TaHfTe in P4/nmm, tetragonal | optB86b-vdW | heat of formation: -0.44 eV atom⁻¹
LaBN₂ in P-6, hexagonal | DFT (r2SCAN) | heat of formation: -1.29 eV atom⁻¹
Al₂Tc₃MoB₄ in Amm2, orthorhombic | hybrid DFT (HSE06) | heat of formation: -0.59 eV atom⁻¹
Cu₄₂Ba₅P₁₀ in Pmm2, orthorhombic | DFT (r2SCAN) | heat of formation: -0.27 eV atom⁻¹
CoLi₃F₅ in P3, trigonal | r2SCAN+U | heat of formation: -2.89 eV atom⁻¹
RuNb₂H in I4/mcm, tetragonal | DFT (r2SCAN) | heat of formation: -0.20 eV atom⁻¹
CaFeO₃ (calcium ferrate(IV)) in R-3c, rhombohedral | r2SCAN+U | heat of formation: -2.22 eV atom⁻¹
ZnTe in F-43m | r2SCAN+rVV10 | heat of formation: -0.53 eV atom⁻¹ [measured: formation enthalpy = -120 kJ/mol (cubic)]
Co₂ZrGe₂ in I4/mmm, tetragonal | DFT (r2SCAN) | heat of formation: -0.42 eV atom⁻¹
NbS₂Cl₂ in C2/m, monoclinic | r2SCAN+D4 | heat of formation: -1.28 eV atom⁻¹
ordered Mg₀.₄Zn₀.₆Pt in Cmmm, orthorhombic | DFT (r2SCAN) | heat of formation: -0.76 eV atom⁻¹
BiPb₂In in P4/mmm, tetragonal | r2SCAN+rVV10 | heat of formation: 0.03 eV atom⁻¹